DFT (r2SCAN) gives La₃Y₂ScO₆ [C2/m, monoclinic] a mass density of 4.983 g/cc, a nearest-neighbor distance averaged over all atoms of 2.199 angstrom, an a of 6.661 angstrom, a b lattice parameter of 11.53 angstrom, a c-axis length of 6.759 angstrom and a conventional-cell β of 109.2 degrees.
DFT (r2SCAN) predicts that a V_Li⁰ center in CsLiSeO₄ [F4̄3m, cubic] (56-site supercell, all Δμ = 0 relative to the elemental phases) has a defect formation energy of 5.72 eV.
DFT (r2SCAN) predicts that a nanosheet of TaMn₂S₆ [C2/m, monoclinic] (2-layer slab) has a mean density of states in a window of roughly ±0.2 eV centred on EF of 0.375 states/eV per atom, a degree of spin polarisation around EF of -51.26 % and a maximum spin magnetic moment on a single atom of 2.824 Bohr magnetons.
DFT (r2SCAN) gives ScPt₂Si₂(100) surface [P4/nmm, tetragonal] (d_slab = 11.6 Å) a surface formation energy of 1.59 J m-2.
PBEsol+DMFT predicts that NdRuAsO(100) surface [P4/nmm, tetragonal] (d_slab = 4.0 Å) has a largest local d moment surviving at long times in the paramagnet of 0.218 Bohr magnetons and a maximum short-time (τ = 0) d-shell moment of 1.517 Bohr magnetons.
r2SCAN+D3(BJ) predicts that a V_Nb⁰ center in NbOBr₃ (niobium(V) oxybromide) [P4̄2₁m, tetragonal] (calculated in a cell of 40 atoms) has a maximum host-atom displacement Δr_max of 2.512 angstrom.
rVV10 gives a nanosheet of GaBNP [C2/m, monoclinic] (5-layer slab) an ionization potential of 5.51 eV.
LDA (VWN) predicts that NiCuAl₂(110) surface [P4/mmm, tetragonal] (d_slab = 8.2 Å) (remark: doubtful: it includes the strain energy of another functional's geometry) has a surface formation energy of 1.60 J m-2.